Simulation summary

MnCl2 [P-3m1]
functional: rVV10
remark: not the ground state
bulk modulus: 26 GPa
lab value: MnCl2 (R-3m): bulk modulus 17.8 GPa

Sb3 Sc1 Se3 Te3 [Cm, monoclinic], external pressure of 1 GPa
functional: PBE
remark: doubtful
harmonic mean of the directional hole effective masses: 0.304 m₀

matlockite-type BaFCl
functional: r2SCAN
remark: without LO-TO splitting
top zone-centre optical mode: 286 1/cm

Ba1 O6 Sr1 Ti2 [P4/mmm, tetragonal]
functional: rigid-ion Morse (force field)
elastic modulus C44: 126.5 GPa
Poisson's ratio (Voigt–Reuss–Hill average): 0.268
aggregate compressional wave velocity V_P: 7.175 km/s
speed of sound (shear waves, polycrystal): 4.038 km/s
Debye temperature from elastic constants: 577.1 K

Ag3 Au3 Sn2 [Pm, monoclinic]
functional: PET-OMat-S (machine-learned potential)
ΔE_f: -0.07 eV per atom

O9 Sn2 Sr3 Zr1 [P-3m1, trigonal]
functional: PBEsol
calculated lowest direct band-gap energy E_dir: 2.985 eV

gamma-Zn3P2O8
functional: MACE-MPA-0 (machine-learned potential)
ΔE_f: -2.09 eV per atom
lab value: Zn3P2O8 (phase not stated): formation enthalpy -2892 kJ/mol (298 K)

Hf1 N4 Ti3 [Pm-3m, cubic]
functional: r2SCAN
cell volume per atom: 10.1 Å³ per atom

Y2InGa3N6 [P31m], -2% biaxial strain in the (0001) plane
functional: PET-MAD-S 1.6 (machine-learned potential)
energy relative to the unstrained structure: 7.746 meV atom⁻¹
average in-plane stress (tensile positive): -4.547 GPa

BaPbTi2O6 [Pmm2], +1% uniaxial strain along [001]
functional: SevenNet-0 (machine-learned potential)
remark: doubtful: it relaxed to a cell whose proportions differ from the given one's by over 8%
energy relative to the unstrained structure: 0.034 meV atom⁻¹
σ (uniaxial, tension positive): 0.070 GPa

Bi1 Cl1 Cu2 [R3m, rhombohedral]
functional: PBE
cell volume per atom: 22.6 Å³ per atom

Ba2 F2 Fe2 O1 S2 [I4/mmm, tetragonal], -3.6% [001] uniaxial strain
functional: PET-OMat-S (machine-learned potential)
energy relative to the unstrained structure: 5.273 meV atom⁻¹
σ (uniaxial, tension positive): -2.492 GPa

Al1 O8 Sc3 Zn2 [R-3m, rhombohedral], -1% biaxial strain parallel to (0001)
functional: PET-MAD-S 1.6 (machine-learned potential)
energy relative to the unstrained structure: 2.514 meV atom⁻¹
average in-plane stress (tensile positive): -3.630 GPa

β-Si3N4, starting from the P63/m structure
functional: PBEsol
theoretical density: 3.151 g/cm3
mean nearest-neighbour distance: 1.741 Å
lattice constant a: 7.648 Å
c-axis lattice parameter: 2.919 Å
min. NN distance for Si: 1.738 Å
lab value: density 3.2 g/cm³ (ceramic, hot-pressed, >95% Si3N4), a = 7.608, c = 2.91 Å (β)

GeSiO4 [C2221], +2% uniaxial strain along [001], other dimensions held
functional: PBE
electron effective mass: 0.53 m₀

Al1 N6 Sc5 [C2/m, monoclinic]
functional: SevenNet-0+D3(BJ) (machine-learned potential)
lowest ω_opt(Γ) (< 0 if imaginary): 152.6 1/cm

Ag2 Bi1 P1 Sr1 [I4mm, tetragonal]
functional: LDA
DOS within ~0.2 eV of E_F: 0.449 states/eV per atom

anti-Ruddlesden-Popper Ca4Sb2O, constrained to the Ca4Bi2O lattice
functional: PBEsol
lowest ω_opt(Γ) (< 0 if imaginary): 17.71 1/cm

trigonal Te
functional: PBEsol
calculated VBM–CBM gap: 0.15 eV
lab value: band gap 0.33 eV (hexagonal)

Al1 Ga1 In1 Sc1 Se6 [R3, rhombohedral]
functional: PBEsol
harmonic mean of the directional hole effective masses: 0.726 m₀

Al4Se3S [P3m1]
functional: optB88-vdW
cell volume per atom: 25.0 Å³ per atom

Ba1 Mn1 O5 Y2 [Immm, orthorhombic], -0.8% [100] uniaxial strain
functional: PBEsol
cell volume per atom: 13.6 Å³ per atom

rhombohedral BN
functional: rVV10
lattice constant a: 2.516 Å
theoretical density: 2.285 g/cm3
mean nearest-neighbour distance: 1.453 Å
lab value: a = 2.504, c = 10.01 Å (rhombohedral, hexagonal axes), density 2.29 g/cm³ (r-BN)

4H-SiC, starting from the P63mc structure
functional: PBE0@PBE
calculated VBM–CBM gap: 3.83 eV
lab value: band gap 3.27 eV (4H)